When [001](110) slip in cubic ruthenium monosilicide (RuSi) [Pm-3m] is calculated with r²SCAN (remark: not checked against measurements), the unstable stacking energy, atoms relaxed only perpendicular to the fault plane is 1303 mJ/m², the normalized displacement at the GSFE curve maximum, with atoms relaxed only normal to the fault plane is 0.5 and the τ_max (relaxed only along the normal) is 12.73 GPa. We ran LDA on r2SCAN geometries on slip by 1/3[-12-10] on (10-10) in BeO [P63mc] (between atomic planes 1.55 Å apart) (remark: not checked against measurements) and found that its unstable stacking fault energy γ_usf with in-plane relaxation also allowed is 2642 mJ/m². When glide on (10-11) with slip vector 1/3[-12-10] in hexagonal zirconium (Zr) [P6_3/mmc] is calculated with r²SCAN (remark: not checked against measurements), the unstable stacking energy, atoms relaxed only perpendicular to the fault plane is 693 mJ/m², the normalized displacement at the GSFE curve maximum, with atoms relaxed only normal to the fault plane is 0.5 and the τ_max (relaxed only along the normal) is 7.55 GPa. We ran HSE06 on r2SCAN geometries on slip by 1/2[1-10] on (111) in InP [F-43m] (in the shuffle set, under 2% compressive biaxial strain in the plane) (remark: not checked against measurements) and found that its unstable stacking energy, atoms relaxed only perpendicular to the fault plane is 1004 mJ/m². We ran r²SCAN on glide on (0001) with slip vector 1/3[1-100] in hexagonal carborundum (SiC) [P6_3mc] (6H polytype, glide set, p = 2×10²⁰ cm⁻³ (free holes)) (remark: not checked against measurements) and found that its unstable stacking energy, atoms relaxed only perpendicular to the fault plane is 2915 mJ/m², its normalized displacement at the GSFE curve maximum, with atoms relaxed only normal to the fault plane is 0.5, its τ_max (relaxed only along the normal) is 51.54 GPa and its generalised stacking fault energy at complete slip, with relaxation restricted to the normal direction is 2.0 mJ/m². When [001](100) slip in cubic vanadium metal (V) [Im-3m] is calculated with LDA on r2SCAN geometries (remark: not checked against measurements), the unstable stacking energy, atoms relaxed only perpendicular to the fault plane is 2166 mJ/m². We ran PBEsol on r2SCAN geometries on glide on (111) with slip vector 1/6[11-2] in cubic elemental silver (Ag) [Fm-3m] (ε_⊥ = −3% (tension positive), energies as enthalpies at the resulting constant normal stress) (remark: not checked against measurements) and found that its unstable stacking energy, atoms relaxed only perpendicular to the fault plane is 163 mJ/m² and its generalised stacking fault energy at complete slip, with relaxation restricted to the normal direction is 32.5 mJ/m². When slip by 1/2[1-10] on (111) in GaAs [F-43m] (in the shuffle set, with 2×10²⁰ free holes per cm³) is calculated with r²SCAN (remark: not checked against measurements), the unstable stacking fault energy γ_usf with in-plane relaxation also allowed is 1245 mJ/m² and the normalised shear displacement at the peak of the γ-line, relaxed laterally and along the normal is 0.5. We ran HSE06 on r2SCAN geometries on slip by 1/6[-1-12] on (111) in PbTe [Fm-3m] (remark: not checked against measurements; the crystal is soft or unstable, so it depends on the cell's height) and found that its unstable stacking energy, atoms relaxed only perpendicular to the fault plane is 261 mJ/m² and its generalised stacking fault energy at complete slip, with relaxation restricted to the normal direction is 254 mJ/m². We ran r²SCAN on glide on (10-10) with slip vector 1/3[-12-10] in hexagonal cadmium(II) selenide (CdSe) [P6_3mc] (cut between adjacent atomic planes with a spacing of 2.51 Å) (remark: not checked against measurements) and found that its unstable stacking fault energy γ_usf with in-plane relaxation also allowed is 471 mJ/m² and its normalised shear displacement at the peak of the γ-line, relaxed laterally and along the normal is 0.5. We ran RPBE on r2SCAN geometries on glide on (10-10) with slip vector 1/3[-12-10] in hexagonal titanium (Ti) [P6_3/mmc] (2% biaxial tensile strain in the plane) (remark: not checked against measurements) and found that its unstable stacking fault energy γ_usf with in-plane relaxation also allowed is 345 mJ/m². When [010](001) slip in orthorhombic titanium digermanide (TiGe2) [Fddd] (slip between adjacent atomic layers 2.19 Å apart, cell setting with b < a < c) is calculated with r²SCAN (remark: not checked against measurements), the unstable stacking energy, atoms relaxed only perpendicular to the fault plane is 1602 mJ/m², the normalized displacement at the GSFE curve maximum, with atoms relaxed only normal to the fault plane is 0.28 and the τ_max (relaxed only along the normal) is 17.05 GPa. We ran r²SCAN on slip by 1/6[11-2] on (111) in BAs [F-43m] (in the glide set, with 10×10²⁰ free holes per cm³) (remark: not checked against measurements) and found that its unstable stacking energy, atoms relaxed only perpendicular to the fault plane is 2142 mJ/m², its normalized displacement at the GSFE curve maximum, with atoms relaxed only normal to the fault plane is 0.5, its τ_max (relaxed only along the normal) is 33.47 GPa and its generalised stacking fault energy at complete slip, with relaxation restricted to the normal direction is 55.9 mJ/m². We ran r²SCAN on glide on (110) with slip vector 1/2[1-10] in cubic zinc telluride (ZnTe) [F-43m] (remark: not checked against measurements) and found that its unstable stacking fault energy γ_usf with in-plane relaxation also allowed is 610 mJ/m² and its normalised shear displacement at the peak of the γ-line, relaxed laterally and along the normal is 0.5. We ran HSE06 on r2SCAN geometries on glide on (111) with slip vector 1/6[11-2] in cubic indium(III) arsenide (InAs) [F-43m] (glide set, 3% normal compression of the slip plane, enthalpy-type fault energy at the fixed normal stress this strain produces) (remark: not checked against measurements; the cell has little or no gap) and found that its unstable stacking energy, atoms relaxed only perpendicular to the fault plane is 1159 mJ/m² and its generalised stacking fault energy at complete slip, with relaxation restricted to the normal direction is 37.4 mJ/m². When [100](001) slip in tetragonal stannic oxide (SnO2) [P4_2/mnm] (cut between adjacent atomic planes with a spacing of 1.60 Å) is calculated with PBEsol on r2SCAN geometries (remark: not checked against measurements), the unstable stacking fault energy γ_usf with in-plane relaxation also allowed is 4007 mJ/m². When glide on (112) with slip vector 1/2[11-1] in cubic molybdenum (Mo) [Im-3m] is calculated with LDA on r2SCAN geometries (remark: not checked against measurements), the unstable stacking energy, atoms relaxed only perpendicular to the fault plane is 1526 mJ/m². We ran r²SCAN on glide on (11-22) with slip vector 1/3[-1-123] in hexagonal osmium (Os) [P6_3/mmc] (remark: not checked against measurements) and found that its unstable stacking energy, atoms relaxed only perpendicular to the fault plane is 3229 mJ/m², its normalized displacement at the GSFE curve maximum, with atoms relaxed only normal to the fault plane is 0.69 and its τ_max (relaxed only along the normal) is 34.80 GPa. When glide on (111) with slip vector 1/2[1-10] in cubic elemental silicon (Si) [Fd-3m] (on the shuffle plane, slip plane compressed equibiaxially by 2%) is calculated with PBEsol on r2SCAN geometries (remark: not checked against measurements), the unstable stacking energy, atoms relaxed only perpendicular to the fault plane is 1362 mJ/m². We ran r²SCAN on slip by 1/2[1-10] on (111) in TiAl [P4/mmm] (under 3% compressive strain along the plane's normal, counting the work against that constant stress) (remark: not checked against measurements; a lower, probably false magnetic state was set aside) and found that its unstable stacking energy, atoms relaxed only perpendicular to the fault plane is 1203 mJ/m² and its normalized displacement at the GSFE curve maximum, with atoms relaxed only normal to the fault plane is 0.5. We ran LDA on r2SCAN geometries on glide on (10-10) with slip vector 1/3[-12-10] in hexagonal germanium (Ge) [P6_3/mmc] (narrowly spaced planes, interplanar spacing 1.15 Å) (remark: not checked against measurements) and found that its unstable stacking energy, atoms relaxed only perpendicular to the fault plane is 1913 mJ/m². We ran r²SCAN on glide on (01-10) with slip vector 1/3[2-1-10] in hexagonal molybdenum monocarbide (MoC) [P-6m2] (remark: not checked against measurements) and found that its unstable stacking energy, atoms relaxed only perpendicular to the fault plane is 4202 mJ/m², its normalized displacement at the GSFE curve maximum, with atoms relaxed only normal to the fault plane is 0.5 and its τ_max (relaxed only along the normal) is 45.07 GPa. We ran LDA on r2SCAN geometries on glide on (111) with slip vector 1/2[1-10] in cubic aluminium antimonide (AlSb) [F-43m] (shuffle set, n = 10×10²⁰ cm⁻³) (remark: not checked against measurements) and found that its unstable stacking fault energy γ_usf with in-plane relaxation also allowed is 500 mJ/m². We ran PBEsol on r2SCAN geometries on glide on (10-10) with slip vector 1/3[-12-10] in hexagonal ruthenium metal (Ru) [P6_3/mmc] (3% out-of-plane tensile strain, with work against the resulting constant stress counted in the energy) (remark: not checked against measurements) and found that its unstable stacking fault energy γ_usf with in-plane relaxation also allowed is 918 mJ/m².